First-principles data

| formula | space group | theory | result |
|---|---|---|---|
| NaBr7 | P-1 | r²SCAN+rVV10 | ⟨V_Bader⟩(Na) 10.0 Å3; ⟨V_Bader⟩(Br) 34.7 Å3 |
| CdFrTe3Yb | Cmcm, no. 63 | r²SCAN+rVV10 | 5d-projected local density of states at the Fermi level per eV per ytterbium atom 0.042; 4f-projected local density of states at the Fermi level per eV per ytterbium atom 2.40; 4d-projected local density of states at the Fermi level per eV per cadmium atom 0.014; 5s-projected local density of states at the Fermi level per eV per tellurium atom 0.004; 5p-projected local density of states at the Fermi level per eV per tellurium atom 0.49 |